Calculated properties

When HfZrTiGeO8 (P222) is calculated with vdW-DF-cx (remark: doubtful), the electron effective mass is 2.27 m_e.

When a (0001) slab of trigonal tellurium (t_film = 6.0 Å) is calculated with HSE06+D3(BJ), the valence band maximum below the vacuum level is 6.00 eV. Measurements on Te (P3121) find an ionisation energy of 4.9 eV (photoemission threshold).

When ThSc3As4 (Pm-3m) is calculated with PBEsol, the electronic DOS in a window of about ±0.4 eV centered on the Fermi energy is 0.303 states/eV per atom.

We ran PBE on a (11-20) slab of MgZnO2 (P3m1) (t_film = 4.9 Å) and found that its conduction band minimum below the vacuum level is 3.41 eV.

We ran PBE on a (11-20) slab of AgCuAl2O4 (P-6m2) (t_film = 5.8 Å) and found that its surface energy σ is 1.09 J/m2.

We ran MACE-MPA-0 (machine-learned potential) on SrSn2Pb (P4/mmm) (remark: doubtful: the cell and its end members may not have kept one structure) and found that its mixing enthalpy with respect to Pm-3m SrPb3 and Pm-3m SrSn3 is 1.676 meV/atom.

When a (010) slab of InGaAlP3 (Imm2) (t_film = 8.0 Å) is calculated with HSE06@PBE, the valence band maximum below the vacuum level is 5.81 eV.

We ran LDA on Al6N3As2P (P31m) and found that its ΔHf is -0.74 eV/atom.